At the DFT (r2SCAN) level, Y3In3Al2 in #63 shows an average Bader charge of Y of 1.51 e, an average Bader charge of In of -1.39 e and an average Bader charge of Al of -0.17 e.
At the DFT (r2SCAN) level, IrIn2Sn in Cmcm shows an average Bader charge of Ir of -1.28 e, an average Bader charge of In of 0.37 e and an average Bader charge of Sn of 0.54 e.
According to DFT (r2SCAN), Sr2MgAg4In3 in #115 has an average Bader charge of Sr of 1.41 e, an average Bader charge of Mg of 1.37 e, an average Bader charge of Ag of -0.92 e and an average Bader charge of In of -0.17 e.
According to r2SCAN+rVV10, Mn3Te8 in #148 has an average Bader charge of Mn of 0.95 e and an average Bader charge of Te of -0.36 e.
At the DFT (r2SCAN) level, ZrIr4Zn2Sn in P4/mmm shows an average Bader charge of Zr of 1.84 e, an average Bader charge of Ir of -0.98 e, an average Bader charge of Zn of 0.54 e and an average Bader charge of Sn of 0.99 e.
At the DFT (r2SCAN) level, marcasite RuP2 shows an average Bader charge of Ru of 0.18 e and an average Bader charge of P of -0.09 e.
At the DFT (r2SCAN) level, La2MgSi3 in #69 shows an average Bader charge of La of 1.31 e, an average Bader charge of Mg of 1.29 e and an average Bader charge of Si of -1.30 e.
At the DFT (r2SCAN) level, HoNiGa in #62 shows an average Bader charge of Ho of 1.50 e, an average Bader charge of Ni of -0.97 e and an average Bader charge of Ga of -0.53 e.
At the DFT (r2SCAN) level, Ti3Co2Ga in P4/mmm shows an average Bader charge of Ti of 1.21 e, an average Bader charge of Co of -1.27 e and an average Bader charge of Ga of -1.09 e.
According to r2SCAN+U, Ca2ScWO6 in #14 has an average Bader charge of Ca of 1.60 e, an average Bader charge of Sc of 2.09 e, an average Bader charge of W of 2.86 e and an average Bader charge of O of -1.36 e.
According to r2SCAN+rVV10, Cs2PtI4 in #139 has an average Bader charge of Cs of 0.82 e, an average Bader charge of Pt of -0.04 e and an average Bader charge of I of -0.40 e.
At the DFT (r2SCAN) level, La2Ag2Zn3 in #12 shows an average Bader charge of La of 1.31 e, an average Bader charge of Ag of -0.80 e and an average Bader charge of Zn of -0.34 e.
According to DFT (r2SCAN), CoPd4Pt4 in I4/mmm has an average Bader charge of Co of 0.75 e, an average Bader charge of Pd of 0.04 e and an average Bader charge of Pt of -0.23 e.
At the DFT (r2SCAN) level, Cu2GaS3 in Imm2 shows an average Bader charge of Cu of 0.61 e, an average Bader charge of Ga of 1.28 e and an average Bader charge of S of -0.84 e.
According to DFT (r2SCAN), Ca2Mg5P3N2 in #139 has an average Bader charge of Ca of 1.43 e, an average Bader charge of Mg of 1.67 e, an average Bader charge of P of -2.15 e and an average Bader charge of N of -2.38 e.
According to DFT (r2SCAN), MgRh3Ge7 in #167 has an average Bader charge of Mg of 1.67 e, an average Bader charge of Rh of -0.82 e and an average Bader charge of Ge of 0.11 e.
At the DFT (r2SCAN) level, AgMgUS4 in Imma shows an average Bader charge of Ag of 0.51 e, an average Bader charge of Mg of 1.71 e, an average Bader charge of U of 2.20 e and an average Bader charge of S of -1.10 e.
At the DFT (r2SCAN) level, La3CuSnS7 in #173 shows an average Bader charge of La of 1.95 e, an average Bader charge of Cu of 0.40 e, an average Bader charge of Sn of 1.60 e and an average Bader charge of S of -1.12 e.
According to DFT (r2SCAN), Ti2PdAu2 in #12 has an average Bader charge of Ti of 1.45 e, an average Bader charge of Pd of -0.75 e and an average Bader charge of Au of -1.08 e.
According to DFT (r2SCAN), CaLaMg10 in Pmmm has an average Bader charge of Ca of 1.32 e and an average Bader charge of La of 1.11 e.
According to DFT (r2SCAN), TiAl3-type Pd3Tl has an average Bader charge of Pd of -0.15 e and an average Bader charge of Tl of 0.44 e.
According to DFT (r2SCAN), Zr3Ru5Si2 in #127 has an average Bader charge of Zr of 1.69 e, an average Bader charge of Ru of -1.27 e and an average Bader charge of Si of 0.63 e.
At the DFT (r2SCAN) level, TiV3Fe4 in P4/mmm shows an average Bader charge of Ti of 1.21 e, an average Bader charge of V of 0.80 e and an average Bader charge of Fe of -0.91 e.
According to r2SCAN+rVV10, InSn3Te4 in #123 has an average Bader charge of In of 0.66 e, an average Bader charge of Sn of 0.69 e and an average Bader charge of Te of -0.68 e.
According to DFT (r2SCAN), Sn5Sb in #191 has an average Bader charge of Sn of 0.06 e and an average Bader charge of Sb of -0.32 e.
At the DFT (r2SCAN) level, CaGeSi in #12 shows an average Bader charge of Ca of 1.37 e, an average Bader charge of Ge of -0.79 e and an average Bader charge of Si of -0.58 e.
According to r2SCAN+U+rVV10, MgVBr4 in #10 has an average Bader charge of Mg of 1.71 e, an average Bader charge of V of 1.35 e and an average Bader charge of Br of -0.76 e.
According to r2SCAN+rVV10, layered double perovskite Cs4Bi2CdCl12 has an average Bader charge of Cs of 0.89 e, an average Bader charge of Bi of 1.72 e, an average Bader charge of Cd of 1.23 e and an average Bader charge of Cl of -0.68 e.
According to DFT (r2SCAN), NaBaAsF6 in #149 has an average Bader charge of Na of 0.90 e, an average Bader charge of Ba of 1.76 e, an average Bader charge of As of 2.03 e and an average Bader charge of F of -0.78 e.
At the DFT (r2SCAN) level, Ti3Ga in #59 shows an average Bader charge of Ti of 0.55 e and an average Bader charge of Ga of -1.65 e.
At the DFT (r2SCAN) level, Mn2Fe in #15 shows an average Bader charge of Mn of 0.15 e and an average Bader charge of Fe of -0.30 e.
At the DFT (r2SCAN) level, CaLaNi2Ga4 in Amm2 shows an average Bader charge of Ca of 1.37 e, an average Bader charge of La of 1.40 e, an average Bader charge of Ni of -0.77 e and an average Bader charge of Ga of -0.31 e.